DFT results

Q: What does transition-state theory on ωB97M-V//r²SCAN+rVV10 give for (cyclopentadienyl)trimethoxohafnium adsorbed on a full inhibitor layer of acetic acid (bound by AcOH + NH2* → C2H3O2* + NH3; 4.3 per nm²) on amorphous Si3N4 with 4.3×10¹⁴ cm⁻² NH2 and 4.3×10¹⁴ cm⁻² NH (A = 1.16 nm², P = 10 Pa) (remark: not checked against measurements; one patch of a glass that a learned potential made; the slab has a lower form; with estimated vibrations)?
A: The log₁₀ of the equilibrium fractional surface coverage of the undissociated molecule at 250 °C, reactions excluded is -11.1.

Q: What does transition-state theory on HSE06-D3(BJ)//r²SCAN+rVV10 give for (2,4-dimethylpentadienyl)(ethylcyclopentadienyl)ruthenium adsorbed on a-HfO2 with a surface OH coverage of 6.7 per nm² (A = 1.19 nm², P = 10 Pa) (remark: not checked against measurements; one patch of a glass that a learned potential made)?
A: The log₁₀ of the equilibrium fractional surface coverage of the undissociated molecule at 250 °C, reactions excluded is -0.1.

Task: estimate the transition-state theory on rev-vdW-DF2//r²SCAN+rVV10 result for N,N-dimethylaniline adsorbed on methylated amorphous SiO2 (a model of SiOCH), with 2.8 Si-CH3 and 1.4 OH per nm² (1.45 nm² cell, gas at 10 Pa) (remark: not checked against measurements; one patch of a glass that a learned potential made; the slab may have a lower form).
Answer: log₁₀ of the equilibrium fractional surface coverage of the undissociated molecule at 250 °C, reactions excluded -6.9

Task: estimate the transition-state theory on rev-vdW-DF2//r²SCAN+rVV10 result for H2 adsorbed on a full inhibitor layer of methanethiol (bound by MeSH → CH3S* + ½ H2; 6.1 per nm²) on clean copper (111) surface (A = 1.48 nm², P = 10 Pa) (remark: r2SCAN+rVV10 missed its lab check on layers' densities and losses).
Answer: log₁₀ of the equilibrium fractional surface coverage of the undissociated molecule at 250 °C, reactions excluded -7.9